First-principles data

At the r2SCAN level, Mo impurity at the fcc Cu Σ9 (221)[1-10] symmetric tilt GB (dopant on Cu site, 2.61 dopant atoms/nm²) (remark: the functionals differ on the solute's moment) shows a Mo solute magnetic moment of 0.68 μB.